Relaxed structures from a DFT study of these cases:
- a Ga dangling bond (backed by three N) with added Cl near the interface of SiO2 on the polar faces of GaN
- a Ga dangling bond (backed by three N) near the interface of SiO2 on the polar faces of GaN

They can include metastable forms and reference structures, such as a clean host or a free molecule. Learned potentials proposed many of the starting structures, and made any amorphous part.

A periodic cell (ClGa79H5N75O73Si33, charge +1, net moment 1 μB), relaxed in r2SCAN:
266
Lattice="11.4786 0 0 -0.4415 11.4701 0 0.483 -0.349 25.1699" pbc="T T T"
N 2.293 8.861 0.428
N 8.448 7.216 0.511
N 4.587 11.127 0.601
N 9.372 4.195 0.697
N 6.243 4.896 0.742
N 3.22 5.745 0.71
N 0.109 6.49 0.708
N 5.402 8.025 0.678
N 1.879 0.472 0.848
N 1.003 3.481 0.847
N 10.697 9.572 0.824
N 7.711 10.368 0.842
N 10.306 1.2 0.903
N 7.189 1.938 0.893
N 4.102 2.733 0.957
Ga 10.243 7.744 1.247
Ga 4.063 9.358 1.209
Ga 3.709 0.893 1.344
Ga 8.01 5.446 1.269
Ga 1.871 7.073 1.254
Ga 7.19 8.562 1.323
Ga 1.016 10.098 1.313
Ga 6.753 0.126 1.386
Ga 8.97 2.443 1.433
Ga 2.755 4.008 1.431
Ga 11.114 4.75 1.358
Ga 4.992 6.22 1.369
Ga 0.554 1.716 1.497
Ga 5.874 3.198 1.519
Ga 9.444 10.9 1.488
N 1.894 7.049 3.24
N 10.242 7.779 3.238
N 4.088 9.322 3.21
N 6.75 0.128 3.346
N 3.675 0.896 3.325
N 11.139 4.728 3.32
N 8.053 5.499 3.259
N 4.984 6.262 3.312
N 7.184 8.543 3.279
N 1.014 10.072 3.276
N 0.576 1.685 3.419
N 8.945 2.443 3.386
N 5.867 3.196 3.435
N 2.764 3.983 3.366
N 9.409 10.851 3.412
Ga 3.213 5.777 3.942
Ga 0.114 6.53 3.892
Ga 8.5 7.265 3.935
Ga 5.41 8.056 3.921
Ga 2.346 8.818 3.916
Ga 10.73 9.544 3.938
Ga 1.907 0.38 3.952
Ga 10.28 1.173 4.018
Ga 7.189 1.904 4.015
Ga 4.083 2.684 3.994
Ga 0.996 3.481 3.993
Ga 9.367 4.24 3.964
Ga 6.312 5.001 3.982
Ga 7.632 10.32 3.975
Ga 4.542 11.082 3.95
N 1.894 0.375 5.905
N 4.085 2.692 5.947
N 1.001 3.466 5.931
N 9.364 4.234 5.919
N 6.304 4.998 5.934
N 3.234 5.762 5.894
N 0.124 6.526 5.867
N 8.499 7.27 5.901
N 5.427 8.049 5.897
N 2.357 8.82 5.877
N 10.732 9.555 5.891
N 7.635 10.322 5.935
N 4.551 11.082 5.913
N 10.281 1.159 5.962
N 7.18 1.911 5.958
Ga 3.657 0.884 6.53
Ga 0.586 1.665 6.545
Ga 2.763 3.991 6.545
Ga 11.138 4.738 6.511
Ga 1.904 7.036 6.489
Ga 10.262 7.79 6.531
Ga 1.009 10.064 6.541
Ga 6.752 0.123 6.581
Ga 8.947 2.439 6.562
Ga 5.866 3.211 6.562
Ga 8.053 5.504 6.6
Ga 4.99 6.274 6.571
Ga 7.188 8.545 6.576
Ga 4.113 9.311 6.571
Ga 9.412 10.825 6.56
N 1.933 7.029 8.424
N 6.761 0.126 8.54
N 3.657 0.884 8.471
N 0.608 1.659 8.495
N 8.947 2.424 8.501
N 5.863 3.212 8.517
N 2.75 4 8.505
N 11.129 4.721 8.454
N 5.005 6.269 8.547
N 10.255 7.783 8.483
N 7.203 8.547 8.545
N 4.134 9.309 8.549
N 1.01 10.046 8.496
N 9.438 10.815 8.517
N 8.037 5.492 8.57
Ga 4.078 2.679 9.046
Ga 0.157 6.52 8.995
Ga 1.912 0.349 9.148
Ga 10.305 1.155 9.097
Ga 0.966 3.461 9.095
Ga 9.376 4.2 9.147
Ga 3.233 5.787 9.146
Ga 2.34 8.786 9.127
Ga 7.184 1.925 9.16
Ga 8.512 7.271 9.214
Ga 5.469 8.029 9.226
Ga 10.746 9.527 9.201
Ga 7.675 10.332 9.189
Ga 4.538 11.126 9.154
Ga 6.273 4.968 9.26
N 0.232 6.522 10.861
N 10.336 1.176 11.005
N 4.014 2.706 10.962
N 1.928 0.307 11.084
N 7.161 1.935 11.104
N 0.93 3.484 11.109
N 9.375 4.176 11.09
N 3.253 5.762 11.125
N 2.385 8.76 11.07
N 7.729 10.361 11.127
N 4.504 11.165 11.141
N 8.505 7.254 11.197
N 10.781 9.454 11.212
N 6.225 4.937 11.273
N 5.484 8.049 11.251
Ga 2.724 3.982 11.418
Ga 4.121 9.347 11.508
Ga 11.109 4.852 11.598
Ga 6.78 0.149 11.737
Ga 0.601 1.603 11.688
Ga 8.962 2.379 11.735
Ga 10.347 7.59 11.68
Ga 3.638 1.021 11.828
Ga 5.759 3.094 11.775
Ga 8.032 5.43 11.798
Ga 1.885 7.007 11.798
Ga 9.521 10.861 11.752
Ga 7.272 8.622 11.927
Ga 1.078 10.014 11.853
Ga 4.954 6.271 11.995
O 10.655 6.027 13.065
O 4.963 2.123 13.235
H 1.705 6.885 13.304
O 10.669 -0.064 13.367
O 8.907 1.908 13.477
O 6.124 11.23 13.456
Cl 1.859 1.79 13.553
O 8.217 5.278 13.581
O 1.477 9.729 13.592
O 7.42 8.952 13.721
O 4.784 6.36 13.807
Si 9.64 5.553 14.27
Si 9.713 0.817 14.365
Si 6.976 10.326 14.485
Si 5.016 2.474 14.844
O 6.128 3.663 14.913
O 3.175 8.114 14.906
Si 2.338 9.506 14.925
O 10.188 4.218 14.971
O 3.437 10.709 14.982
O 8.262 11.189 15.018
Si 3.9 6.682 15.131
O 3.587 3.037 15.348
O 2.745 5.514 15.259
O 9.652 6.81 15.292
O 10.585 1.638 15.469
O 5.419 1.202 15.746
O 5.937 10.149 15.727
O 1.001 3.489 15.805
Si 10.905 3.156 15.965
Si 2.501 4.069 15.963
Si 4.646 11.096 15.997
O 7.387 5.861 16.052
Si 6.811 4.334 16.216
O 1.444 9.545 16.257
Si 8.543 6.956 16.452
O 4.736 6.749 16.556
O 8.182 8.53 16.646
O 7.93 3.303 16.742
O 10.448 9.937 16.893
O 5.655 4.453 17.352
O 10.36 3.308 17.502
O 2.716 4.209 17.53
Si 0.451 9.623 17.505
Si 8.967 9.673 17.507
O 4.154 10.854 17.516
O 8.023 10.967 17.73
Si 5.277 5.944 17.889
O 9.14 6.492 17.884
Si 8.834 3.198 18.091
O 0.482 8.205 18.312
O 0.917 10.817 18.52
O 6.622 6.46 18.688
O 8.56 1.824 18.878
Si 4.83 -0.122 19.038
Si 7.962 0.332 19.038
Si 2.766 4.925 18.956
O 4.101 5.852 18.993
O 9.312 9.19 19.025
O 8.38 4.382 19.114
Si 8.152 5.991 19.073
O 6.369 0.329 19.177
O 1.467 5.855 19.195
O 3.944 1.217 19.284
Si 0.974 7.341 19.594
Si 1.156 -0.113 20.045
O 2.856 3.7 19.987
O 3.992 10.113 20.037
O 2.247 8.094 20.245
O 1.586 1.434 20.271
Si 3.062 2.136 20.29
Si 9.39 10.11 20.365
O 8.098 11.077 20.379
O 10.652 11.116 20.442
O 8.599 6.639 20.477
O 11.231 7.153 20.662
Si 2.833 9.425 20.948
O 1.637 10.509 21.069
Si 9.771 7.384 21.308
O 9.48 8.969 21.494
O 3.884 2.191 21.685
O 5.408 0.084 22.316
O 3.228 8.987 22.476
Si 4.794 1.489 22.79
O 9.673 6.769 22.836
O 5.712 8.968 23.397
O 4.924 4.479 23.489
O 11.066 4.577 23.532
O 1.128 7.636 23.49
O 9.76 2.225 23.622
O 5.998 2.275 23.558
O 8.37 4.425 23.619
O 2.324 5.03 23.56
O 1.117 1.204 23.733
O 6.97 6.561 23.65
O 7.779 -0.235 23.805
O 4.276 6.908 23.781
O 8.294 8.641 23.831
Si 2.27 8.711 23.774
Ga 5.594 10.704 23.784
O 9.905 10.655 23.825
O 3.704 0.973 23.937
Ga 0.756 5.894 23.912
Si 8.527 7.058 23.939
O 1.582 10.192 23.888
Si 9.791 3.767 24.04
Ga 6.615 4.055 23.962
Ga 10.85 0.896 24.095
Si 3.769 5.386 24.084
Si 5.731 7.565 24.075
Si 8.437 10.175 24.239
Si 2.289 0.268 24.257
H 7.657 1.552 25.038
H 1.494 3.078 24.993
H 11.127 9.347 24.977
H 4.671 2.413 25.113

A periodic cell (ClGa79H5N75O73Si33, charge +2), relaxed in r2SCAN:
266
Lattice="11.4786 0 0 -0.4415 11.4701 0 0.483 -0.349 25.1699" pbc="T T T"
N 2.301 8.838 0.426
N 8.46 7.195 0.509
N 4.594 11.107 0.598
N 9.38 4.176 0.695
N 6.249 4.877 0.741
N 3.221 5.728 0.713
N 0.116 6.475 0.714
N 5.411 8.005 0.677
N 1.887 0.456 0.842
N 1.008 3.464 0.845
N 10.709 9.558 0.819
N 7.721 10.35 0.842
N 10.313 1.183 0.9
N 7.194 1.92 0.891
N 4.107 2.72 0.965
Ga 10.252 7.731 1.242
Ga 4.07 9.341 1.2
Ga 3.718 0.878 1.335
Ga 8.014 5.426 1.256
Ga 1.879 7.056 1.252
Ga 7.197 8.543 1.311
Ga 1.028 10.083 1.302
Ga 6.757 0.109 1.375
Ga 8.974 2.425 1.422
Ga 2.759 3.993 1.43
Ga 11.119 4.733 1.351
Ga 4.996 6.198 1.36
Ga 0.561 1.698 1.489
Ga 5.878 3.181 1.513
Ga 9.455 10.885 1.484
N 1.891 7.045 3.246
N 10.244 7.775 3.239
N 4.084 9.317 3.211
N 6.745 0.12 3.342
N 3.672 0.889 3.326
N 11.14 4.721 3.316
N 8.055 5.493 3.25
N 4.981 6.254 3.309
N 7.184 8.535 3.271
N 1.016 10.068 3.273
N 0.577 1.675 3.417
N 8.944 2.435 3.382
N 5.862 3.188 3.433
N 2.76 3.976 3.37
N 9.412 10.844 3.412
Ga 1.907 0.374 3.945
Ga 9.367 4.237 3.945
Ga 3.209 5.771 3.93
Ga 0.111 6.521 3.883
Ga 8.499 7.259 3.918
Ga 5.407 8.053 3.896
Ga 2.342 8.815 3.91
Ga 10.736 9.539 3.928
Ga 4.537 11.078 3.942
Ga 10.279 1.169 4.007
Ga 7.184 1.899 3.996
Ga 4.079 2.676 3.984
Ga 0.991 3.472 3.981
Ga 6.312 4.993 3.958
Ga 7.629 10.314 3.951
N 1.888 0.378 5.914
N 7.165 1.917 5.945
N 0.985 3.459 5.926
N 9.361 4.243 5.907
N 6.302 4.997 5.915
N 3.221 5.764 5.895
N 0.115 6.522 5.872
N 8.493 7.275 5.894
N 5.418 8.058 5.88
N 2.341 8.829 5.89
N 10.738 9.557 5.895
N 7.626 10.326 5.918
N 4.535 11.091 5.924
N 10.273 1.163 5.965
N 4.071 2.691 5.951
Ga 6.748 0.13 6.548
Ga 3.643 0.892 6.537
Ga 0.581 1.663 6.535
Ga 8.929 2.454 6.524
Ga 5.851 3.217 6.538
Ga 2.741 3.988 6.52
Ga 11.132 4.732 6.502
Ga 4.992 6.277 6.52
Ga 1.89 7.041 6.473
Ga 10.256 7.792 6.511
Ga 7.18 8.551 6.543
Ga 4.104 9.312 6.548
Ga 1.004 10.08 6.549
Ga 9.403 10.82 6.524
Ga 8.047 5.506 6.572
N 1.909 7.048 8.429
N 6.753 0.143 8.52
N 3.631 0.906 8.515
N 0.59 1.653 8.508
N 8.91 2.459 8.466
N 5.829 3.233 8.511
N 2.705 4.006 8.49
N 11.122 4.716 8.465
N 5.011 6.285 8.495
N 10.245 7.799 8.481
N 7.185 8.567 8.52
N 9.42 10.81 8.488
N 8.024 5.505 8.554
N 4.113 9.318 8.554
N 1.003 10.089 8.554
Ga 10.249 1.169 8.998
Ga 4.042 2.727 9.039
Ga 3.245 5.784 9.044
Ga 0.125 6.518 8.965
Ga 7.155 1.949 9.118
Ga 0.94 3.445 9.117
Ga 9.36 4.221 9.129
Ga 2.324 8.805 9.103
Ga 7.66 10.346 9.149
Ga 4.541 11.138 9.106
Ga 1.892 0.393 9.202
Ga 6.261 4.991 9.218
Ga 8.489 7.287 9.17
Ga 5.459 8.036 9.175
Ga 10.725 9.544 9.181
N 10.215 1.189 10.884
N 0.18 6.532 10.858
N 3.953 2.786 10.97
N 3.295 5.793 10.996
N 7.104 1.967 11.08
N 9.353 4.218 11.086
N 8.467 7.279 11.147
N 2.358 8.777 11.12
N 7.72 10.381 11.107
N 4.517 11.164 11.106
N 0.875 3.408 11.175
N 5.475 8.068 11.223
N 10.767 9.49 11.247
N 1.919 0.387 11.303
N 6.195 4.973 11.274
Ga 2.647 4.062 11.514
Ga 1.893 6.957 11.517
Ga 4.127 9.357 11.462
Ga 6.788 0.169 11.704
Ga 3.725 1.045 11.727
Ga 0.413 1.55 11.694
Ga 8.908 2.423 11.659
Ga 5.717 3.133 11.721
Ga 11.091 4.856 11.651
Ga 10.284 7.621 11.665
Ga 9.512 10.916 11.664
Ga 8.011 5.464 11.77
Ga 4.939 6.318 11.943
Ga 7.266 8.638 11.873
Ga 1.055 10.025 11.904
O 10.477 6.167 13.024
O 10.974 0.336 13.179
O 4.841 2.048 13.188
O 6.635 -0.157 13.449
O 8.931 1.992 13.421
Cl 1.681 5.373 13.353
O 8.1 5.325 13.575
O 1.479 9.564 13.641
O 7.409 8.946 13.672
O 4.602 6.609 13.802
Si 9.832 0.944 14.244
Si 9.525 5.624 14.247
Si 7.09 10.368 14.395
O 8.511 11.133 14.737
Si 4.907 2.386 14.795
O 5.985 3.613 14.906
O 10.147 4.286 14.901
Si 2.269 9.537 15.008
O 3.632 10.374 14.951
O 3.415 2.856 15.245
Si 4.016 6.591 15.284
O 9.583 6.832 15.322
O 2.763 7.859 15.339
O 10.601 1.719 15.437
O 5.318 1.126 15.697
O 3.03 5.389 15.699
O 6.141 10.233 15.721
O 0.957 3.579 15.762
Si 10.858 3.249 15.926
H 2.11 7.522 15.979
Si 4.753 11.007 15.996
Si 2.502 3.893 16.088
O 7.372 5.777 16.069
Si 6.746 4.265 16.198
O 1.423 9.765 16.32
Si 8.492 6.91 16.501
O 4.92 6.89 16.6
O 7.835 3.212 16.732
O 8.118 8.473 16.733
O 10.408 9.859 16.842
O 5.569 4.445 17.303
O 10.287 3.377 17.448
Si 8.949 9.63 17.531
O 4.202 10.784 17.49
Si 0.377 9.646 17.555
O 2.627 3.832 17.669
O 8.018 10.934 17.709
Si 5.282 5.924 17.919
O 9.107 6.428 17.913
Si 8.783 3.159 18.067
O 0.55 8.157 18.207
O 0.767 10.821 18.593
O 8.584 1.772 18.845
O 6.596 6.386 18.762
O 3.998 5.79 18.871
Si 4.818 -0.154 19.03
Si 7.952 0.295 19.026
Si 2.71 4.795 18.969
O 9.402 9.222 19.038
O 6.358 0.315 19.146
O 8.315 4.314 19.11
O 1.427 5.783 19.098
Si 8.138 5.924 19.119
O 3.914 1.179 19.254
Si 0.979 7.285 19.538
O 3.964 10.069 19.997
Si 1.12 -0.13 20.145
O 2.854 3.684 20.109
O 2.261 8.026 20.173
Si 3.096 2.098 20.34
O 1.619 1.392 20.364
Si 9.391 10.109 20.413
O 8.07 11.032 20.363
O 8.608 6.582 20.498
O 11.221 7.145 20.59
O 10.62 11.146 20.582
Si 2.83 9.351 20.927
O 1.609 10.403 21.063
Si 9.784 7.35 21.313
O 9.466 8.928 21.495
O 3.998 2.158 21.666
O 5.358 0.009 22.332
O 3.23 8.884 22.431
Si 4.858 1.45 22.815
O 9.697 6.743 22.834
O 5.726 8.935 23.387
O 4.923 4.44 23.505
O 11.074 4.564 23.532
O 1.117 7.63 23.497
O 6.073 2.215 23.576
O 9.776 2.208 23.614
O 8.375 4.41 23.626
O 2.33 5.024 23.554
O 6.984 6.541 23.643
O 1.127 1.167 23.716
O 7.797 -0.268 23.794
O 4.282 6.886 23.79
O 8.32 8.614 23.834
Si 2.292 8.677 23.764
O 9.921 10.63 23.82
Ga 5.613 10.671 23.774
Ga 0.764 5.879 23.921
Si 8.539 7.027 23.938
O 1.669 10.184 23.861
O 3.71 1.023 23.951
Si 9.798 3.749 24.037
Ga 6.614 3.99 23.957
Ga 10.86 0.875 24.09
Si 3.78 5.36 24.082
Si 5.742 7.537 24.072
Si 2.321 0.265 24.25
Si 8.454 10.15 24.239
H 7.645 1.54 25.034
H 1.502 3.064 24.99
H 11.133 9.331 24.972
H 4.665 2.401 25.12

A periodic cell (ClGa79H5N75O73Si33, charge +2), relaxed in HSE06:
266
Lattice="11.4786 0 0 -0.4415 11.4701 0 0.483 -0.349 25.1699" pbc="T T T"
N 2.308 8.842 0.446
N 8.461 7.2 0.511
N 4.6 11.105 0.61
N 9.387 4.181 0.714
N 3.228 5.727 0.727
N 0.122 6.473 0.731
N 5.415 8.006 0.691
N 6.252 4.876 0.753
N 10.712 9.555 0.83
N 1.891 0.453 0.87
N 10.32 1.182 0.922
N 7.199 1.919 0.904
N 1.015 3.463 0.873
N 7.724 10.345 0.859
N 4.112 2.719 0.984
Ga 10.254 7.729 1.242
Ga 4.078 9.342 1.208
Ga 3.727 0.875 1.334
Ga 8.016 5.43 1.252
Ga 1.886 7.059 1.253
Ga 7.201 8.54 1.316
Ga 1.03 10.078 1.308
Ga 6.762 0.105 1.377
Ga 8.978 2.425 1.423
Ga 2.767 3.993 1.442
Ga 11.127 4.734 1.364
Ga 5.004 6.2 1.362
Ga 0.567 1.698 1.504
Ga 5.886 3.181 1.52
Ga 9.459 10.88 1.486
N 1.902 7.042 3.249
N 10.249 7.771 3.243
N 4.095 9.308 3.221
N 6.756 0.11 3.347
N 3.686 0.878 3.331
N 11.151 4.715 3.343
N 8.06 5.493 3.254
N 4.991 6.251 3.313
N 7.193 8.526 3.28
N 1.022 10.055 3.28
N 0.587 1.673 3.443
N 8.951 2.43 3.386
N 5.876 3.184 3.442
N 2.769 3.971 3.395
N 9.42 10.833 3.418
Ga 1.921 0.357 3.932
Ga 9.364 4.231 3.937
Ga 3.223 5.777 3.924
Ga 0.122 6.529 3.873
Ga 8.508 7.254 3.925
Ga 5.419 8.045 3.906
Ga 2.354 8.81 3.916
Ga 10.743 9.531 3.935
Ga 4.552 11.065 3.942
Ga 10.278 1.156 3.995
Ga 7.195 1.887 3.994
Ga 4.097 2.661 3.975
Ga 1.002 3.467 3.996
Ga 6.32 4.993 3.961
Ga 7.637 10.303 3.956
N 1.908 0.349 5.899
N 7.186 1.897 5.941
N 4.1 2.667 5.947
N 9.355 4.231 5.902
N 6.309 4.994 5.921
N 3.239 5.771 5.89
N 0.128 6.532 5.862
N 8.509 7.264 5.904
N 5.432 8.043 5.893
N 2.356 8.816 5.894
N 10.749 9.546 5.902
N 7.636 10.307 5.925
N 4.553 11.07 5.92
N 10.274 1.142 5.956
N 1.005 3.452 5.994
Ga 11.107 4.768 6.445
Ga 3.659 0.86 6.522
Ga 0.582 1.596 6.477
Ga 8.943 2.438 6.522
Ga 5.887 3.204 6.524
Ga 2.818 3.997 6.464
Ga 5.004 6.272 6.546
Ga 1.902 7.036 6.482
Ga 10.265 7.788 6.531
Ga 9.408 10.798 6.53
Ga 6.76 0.112 6.552
Ga 8.051 5.503 6.582
Ga 7.191 8.534 6.558
Ga 4.119 9.295 6.56
Ga 1.018 10.057 6.559
N 11.121 4.729 8.434
N 1.915 7.037 8.426
N 6.764 0.122 8.522
N 3.643 0.864 8.486
N 0.604 1.624 8.49
N 8.937 2.439 8.463
N 5.872 3.216 8.484
N 2.778 4.005 8.488
N 5.007 6.263 8.527
N 10.264 7.779 8.501
N 7.2 8.538 8.536
N 9.433 10.794 8.492
Ga 0.987 3.448 8.598
N 8.039 5.492 8.562
N 4.128 9.291 8.554
N 1.013 10.08 8.551
Ga 10.261 1.148 9.009
Ga 4.108 2.661 8.979
Ga 0.155 6.515 9.012
Ga 7.179 1.927 9.115
Ga 9.37 4.202 9.126
Ga 3.236 5.819 9.107
Ga 2.332 8.79 9.131
Ga 4.552 11.104 9.115
Ga 1.916 0.373 9.223
Ga 6.274 4.969 9.232
Ga 8.508 7.27 9.203
Ga 5.471 8.015 9.204
Ga 10.743 9.53 9.195
Ga 7.671 10.321 9.151
N 10.23 1.154 10.889
N 4.013 2.688 10.884
N 0.211 6.47 10.886
N 7.126 1.943 11.07
N 9.377 4.184 11.068
N 3.222 5.76 11.076
N 2.366 8.762 11.087
N 7.72 10.345 11.105
N 4.524 11.128 11.113
N 8.495 7.255 11.192
N 5.47 8.023 11.239
N 10.782 9.468 11.248
N 1.927 0.382 11.281
Ga 2.761 3.981 11.31
N 6.207 4.935 11.264
Ga 4.117 9.316 11.476
Ga 6.795 0.143 11.687
Ga 8.922 2.394 11.663
Ga 5.741 3.101 11.736
Ga 11.035 4.875 11.72
Ga 10.331 7.592 11.682
Ga 9.5 10.864 11.672
Ga 3.739 1.006 11.758
Ga 0.38 1.4 11.811
N 0.887 3.376 11.8
Ga 8.017 5.434 11.787
Ga 1.871 6.989 11.795
Ga 7.253 8.612 11.905
Ga 1.092 9.992 11.918
Ga 4.931 6.257 11.999
O 10.595 6.096 13.101
O 10.948 0.314 13.203
O 4.812 2.131 13.199
H 1.692 6.856 13.306
O 6.659 -0.049 13.441
O 8.997 2.04 13.429
Cl 1.794 3.284 13.358
O 8.199 5.256 13.569
O 7.34 9.017 13.68
O 1.452 9.755 13.659
O 4.696 6.313 13.806
Si 9.828 0.965 14.284
Si 9.582 5.595 14.302
Si 7.041 10.44 14.412
Si 4.888 2.491 14.82
O 8.485 11.171 14.751
O 5.989 3.684 14.916
O 3.146 8.094 14.899
O 10.197 4.293 15.01
Si 2.354 9.503 14.96
O 3.507 10.656 14.958
Si 3.873 6.679 15.162
O 3.402 3.017 15.258
O 9.567 6.858 15.298
O 2.717 5.532 15.388
O 10.614 1.726 15.469
O 5.298 1.254 15.741
O 6.064 10.339 15.707
Si 10.855 3.233 16.044
O 0.952 3.553 15.996
O 7.336 5.858 16.032
Si 4.672 11.125 15.993
Si 2.466 4.091 16.078
Si 6.731 4.344 16.209
O 1.495 9.573 16.305
Si 8.474 6.962 16.478
O 4.728 6.785 16.568
O 7.844 3.304 16.727
O 8.15 8.536 16.697
O 10.472 9.867 16.868
O 5.602 4.484 17.357
O 10.249 3.34 17.542
Si 0.463 9.588 17.526
Si 9.001 9.659 17.522
O 4.177 10.846 17.495
O 2.817 4.125 17.61
O 8.103 10.99 17.709
Si 5.245 5.975 17.908
O 9.087 6.455 17.881
Si 8.718 3.206 18.103
O 0.51 8.155 18.296
O 0.879 10.787 18.548
O 6.589 6.499 18.685
O 8.474 1.827 18.875
Si 4.837 -0.172 19.04
Si 7.973 0.303 19.027
Si 2.787 4.891 19.021
O 4.084 5.87 19.021
O 9.367 9.205 19.034
O 8.258 4.38 19.123
Si 8.1 5.993 19.087
O 6.388 0.225 19.159
O 1.464 5.799 19.198
O 3.986 1.183 19.312
Si 0.972 7.293 19.592
O 2.89 3.674 20.049
O 3.978 10.048 20.002
Si 1.171 -0.136 20.077
O 2.237 8.042 20.249
O 1.634 1.4 20.293
Si 3.11 2.101 20.331
Si 9.419 10.112 20.384
O 8.127 11.073 20.366
O 8.577 6.641 20.471
O 10.672 11.12 20.5
O 11.212 7.119 20.639
Si 2.837 9.371 20.945
O 1.649 10.458 21.07
Si 9.763 7.368 21.302
O 9.487 8.953 21.493
O 3.931 2.172 21.715
O 5.366 0.042 22.34
O 3.233 8.927 22.464
Si 4.832 1.464 22.828
O 9.659 6.749 22.822
O 5.725 8.944 23.411
O 4.94 4.486 23.503
O 1.136 7.627 23.529
O 6.032 2.236 23.604
O 9.786 2.218 23.644
O 11.068 4.582 23.555
O 2.339 5.019 23.581
O 8.375 4.411 23.657
O 6.975 6.55 23.66
O 7.796 -0.259 23.832
O 1.134 1.175 23.762
O 4.269 6.909 23.82
O 8.31 8.622 23.846
Si 2.299 8.684 23.782
Ga 5.614 10.684 23.767
Ga 0.776 5.879 23.926
Si 8.528 7.037 23.937
O 1.646 10.179 23.903
O 9.918 10.636 23.859
O 3.718 0.994 23.984
Ga 6.613 3.998 23.959
Ga 10.865 0.878 24.104
Si 9.801 3.759 24.054
Si 3.787 5.374 24.092
Si 5.738 7.546 24.086
Si 2.32 0.257 24.276
Si 8.45 10.153 24.258
H 7.648 1.535 25.049
H 1.51 3.058 25.02
H 11.14 9.332 24.986
H 4.68 2.398 25.138
